DFT results

Formula	Symmetry	System	Theory	Remark	Result
zinc-blende AlAs	F-43m	C on As's site next to Te on As's site, charge 0, Cs symmetry, local vibrational mode: the 2nd highest of 13 found about its light atoms	r2SCAN	further local modes may be missing	vibrational frequency in the harmonic approximation 612 cm⁻¹; harmonic frequency calculated in the 64-atom host supercell with one k-point 619 cm⁻¹; harmonic vibrational wavenumber after ¹²C → ¹³C isotopic substitution of the defect's C 592 cm⁻¹
Al(CH3)2Cl adsorbed on Al/Sc-terminated Al3Sc(111) precovered with 7.7 Br per nm²	-	1.16 nm² cell	optB88-vdW//rev-vdW-DF2	the same calculation in rev-vdW-DF2 missed its lab check on clean surfaces	ΔE_ads (negative for stable adsorption) -0.63 eV
a-InGaZnO4 (low density, 4.75 g/cc)	-	O atom (neighbours Zn at 1.92 Å (which has 4 O), In at 2.04 Å (4 O), In at 2.11 Å (5 O); 3.0 Å from the defect) at an O vacancy (charge 0; the missing O was bonded to 2 In and 1 Ga; nearest metals Ga at 1.6 Å, In at 1.8 Å, In at 2.4 Å, Ga at 3.4 Å and In at 3.6 Å), 1 eV broadening, energies calibrated against the measured ZnO peak	r2SCAN with half a core hole	not checked against measurements; a learned potential made the glass	O K-edge σ_abs at peak 1 of 4 0.97 Mb; σ_abs at O K-edge peak 2 of 4 0.99 Mb; σ_abs at the 3rd of 4 O K-edge peaks 0.92 Mb; σ_peak (O K-edge, peak 4 of 4) 0.46 Mb
zircon-type HfSiO4	-	V(O)–Si(Hf), charge +1, spin 1/2, about Cs symmetry, nucleus: O with 1 Si at 1.63 Å and 2 Hf at 2.20 to 2.23 Å, 1.63 Å from the atom with the most spin	PBEsol on HSE06 geometries	this charge is never the stable one	isotropic hyperfine parameter a for ¹⁷O -61.0 MHz; anisotropic ¹⁷O hyperfine coupling constant b (A∥ = a + 2b) -14.1 MHz; ¹⁷O NQCC 3.32 MHz; Voronoi spin population of the atom 0.092 electrons
antipolar orthorhombic (Pbca) HfO2 with La on 6.25% of the cation sites and compensating vacancies on 1.56% of the O sites	-	clamped to the polar phase's (001) plane at -3% biaxial strain, in its own lowest orientation, one quasi-random Hf30La2O63 cell	LDA	not checked against measurements	energy relative to the polar o-phase (Pca2_1) film -79.5 meV per formula unit
OH/H-terminated Ge(100)-(2×1) (one of each per dimer, all OH on one side of the row)	-	etch step (*Ge)2(*GeH)Ge(OH) + HF(g) + HF(g) → (*Ge)2(*GeH)GeF + HF(g) + H2O(g) (HF replacing OH, with a second HF as the proton's relay), reacting Ge with initial Ge–O 1.80 Å and Ge–Ge 2.44, 2.45, 2.52 Å, 1.80 Å bond cleaved, 1.28 nm² supercell	rev-vdW-DF2//r2SCAN+rVV10	r2SCAN+rVV10 missed its lab check on barriers	barrier height ΔE‡ above the adsorbed pre-reaction complex 0.62 eV; TS energy relative to isolated reactants -1.01 eV; backward barrier from the surface-bound products 0.20 eV; overall activation barrier including desorption (largest uphill energy difference from any state to a later one) 1.35 eV
bare W(110) slab	-	Si atom (in SiH; bonded to H, and to 3 W of the surface) of the adsorbed product of the step SiH3(NiPr2) → SiH3* + NiPr2*, areal coverage of 0.88 per square nanometer	r2SCAN ΔSCF on r2SCAN+rVV10 geometries	not checked against measurements; the product may have lower forms	vacuum-referenced Si 2p3/2 BE shift (adsorbate-free substrate's work function added) from the gas-phase SiH3(NiPr2) value for Si with bonds to 3 H and N -1.77 eV; initial-state part of the Si 2p3/2 shift (relative to Si bonded to 3 H and N in gaseous SiH3(NiPr2), after adding the adsorbate-free surface's work function) 1.58 eV; final-state (screening) part of the Si 2p3/2 shift (relative to Si bonded to 3 H and N in gaseous SiH3(NiPr2), after adding the adsorbate-free surface's work function) -3.35 eV
ZrHfO4	Pc, No. 7	Ta(Hf)–La(Hf), polar orthorhombic phase, Hf and Zr in alternate (001) planes, charge +1, spin 1/2, about C1 symmetry, nucleus: Zr with 7 O at 2.01 to 2.33 Å, 2.1 Å from the atom with the most spin	r2SCAN on HSE06 geometries	a lower, rearranged state exists; the isotropic part is numerically unsure by about 3 MHz; the isotropic part lacks core polarization; in a test radical the isotropic part was over 25% off the all-electron value	isotropic ⁹¹Zr HFCC 11.9 MHz
amorphous oxide of Ga and Zn in the atomic ratio 5:1	-	Ga atom (neighbours O at 1.84, 1.89 and 1.92 Å; H at 1.52 Å; nearest metal Zn at 2.87 Å; 1.52 Å from the defect) at an O vacancy holding two H (charge 0; as two H on metals; the missing O was bonded to 3 Ga; nearest metals Ga at 1.9 Å, Ga at 2.1 Å, Ga at 2.6 Å, Ga at 3.0 Å and Ga at 3.4 Å)	r2SCAN	not checked against measurements; a learned potential made the glass; with the core hole its sign may differ	initial-state contribution to the Ga 1s binding energy shift from the average over Ga atoms in the defect-free film -0.10 eV; initial-state Ga 1s core-level binding energy shift relative to the same atom in the defect-free structure -0.20 eV
HF* on Mo3Si(110) (Si-terminated) with 8.9 F per nm² pre-adsorbed	-	simulation cell of 1.35 nm² in the surface plane	RPBE//rev-vdW-DF2	the same calculation in rev-vdW-DF2 missed its lab check on clean surfaces; the surface itself rearranges; it binds differently on the clean surface	weakening of adsorption relative to the clean surface (positive if weaker) -0.38 eV
aqueous oxidation of the Si-Sb bond of SiH2(OH)-SbH2 (a cluster model of antimony-doped silicon) by HO2⁻	-	reactants plus 3 explicit H2O, etchant conc. 1 M, multistep oxidative route	ωB97M-V/SMD//B3LYP-D4	this method missed its lab check; the change with temperature is unreliable	maximum Gibbs energy rise from the reactants or any on- or off-path minimum to a later transition state at 80 °C 54.3 kJ mol⁻¹; common logarithm of the transition-state theory (TST) rate per bond per second in 1 molar etchant at 80 °C 4.8
Al3GaP4	P-43m, No. 215	Cd(Ga), atomically ordered alloy	r2SCAN	-	nearest-neighbor Cd-P distance (charge state +1) 2.51 Å; Cd displacement from the ideal lattice site, charge state +1 0.05 Å; nearest-neighbor Cd-P distance (charge state 0) 2.51 Å; Cd displacement from the ideal lattice site, charge state 0 0.04 Å; nearest-neighbor Cd-P distance (charge state -1) 2.53 Å; Cd displacement from the ideal lattice site, charge state -1 0.00 Å
free-standing AlN (100) thin film of 6 cation layers (body-centred tetragonal, P42/mnm)	-	indexed using lattice parameters 5.3, 5.3 and 3.1 Å, 2×1 simulation cell, 2 H2O per 33 Å² added to each of the two surfaces	LDA on r2SCAN+rVV10 geometries	not checked against measurements	energy relative to bulk wurtzite (P63mc) and isolated H2O at 0 K -94.3 meV per cation; parent-phase energy above bulk wurtzite (P63mc) 81.2 meV per cation
reaction CuCl* → Cu* + Cl* on Al-terminated θ-CuAl2(001) precovered with 6.2 C2H5 per nm²	-	simulation cell of 1.46 nm² in the surface plane	rev-vdW-DF2	the layer has a lower arrangement that the search missed; the surface itself rearranges	Cu–Cl distance in the transition state, breaking bond 3.23 Å; rigid-slab imaginary frequency at the first-order saddle point, given as a positive number 37 cm⁻¹; q_Bader(ads) at the TS -1.08 e; ZPVE correction to the forward barrier height -0.01 eV
single Zr adatom at a triangular-microfacet step edge (B step) on the (0001) face of Ti	-	-	PBEsol	-	first-neighbour Ti distance at the step foot 2.53 Å; Hirshfeld local magnetic moment magnitude at the bottom of the step 0.00 μB
AlCo	Pm-3m, No. 221	anti-site disordering, LRO parameter S = 0.75 (S = 1 ordered, S = 0 random), ferromagnetic starting moments, static lattice, direction-averaged	r2SCAN + Kubo-Greenwood on PBEsol geometries	not checked against measurements; functionals differ widely on it; from only two cells; this functional tends to overestimate metals' moments	ρ_0↑ (↑ = spin parallel to the starting moments) 110 μΩ·cm; residual resistivity ρ_↓ of the spin channel antiparallel to the initial magnetic moments 850 μΩ·cm